When a Ga atom (with a share of the trapped electrons; neighbours O at 1.86, 1.89 and 1.96 Å; nearest metal In at 2.74 Å; 2.82 Å from the defect) at interstitial H (charge -1; as a hydroxyl; nearest metals Ga at 2.5 Å, Ga at 2.7 Å, In at 2.7 Å, Zn at 2.7 Å and Ga at 2.8 Å) in InGaZnO<sub>4</sub> with an amorphous structure is calculated with r²SCAN (remark: such values missed their lab check; a learned potential made the glass; it may ionize in a larger cell; metals trap two of the electrons, and in HSE06 such forms are almost never as stable as charge +1; includes a lasting rearrangement of the glass), the quadrupole coupling C_Q of ⁷¹Ga is -17.5 MHz and the field-gradient asymmetry η is 0.70.